Calculated properties

| compound | case | theory | remark | stable charge state q for all Fermi levels in the gap of the MoS2 monolayer [e] |
|---|---|---|---|---|
| V_O with NH added near the interface between amorphous SiO2 and monolayer MoS2 | distance from interface 1 into the amorphous SiO2: 1.8 Å | r2SCAN+rVV10 | one site in one model; shallow levels aren't counted | 0.00 |
| an O vacancy near the interface of amorphous Al2O3 on monolayer MoS2 | 1.5 Å into the amorphous Al2O3 from interface 1 | r2SCAN+rVV10 | one site in one model; shallow levels aren't counted; includes a wider rearrangement of the stack; a lower structure may be missing | 2 |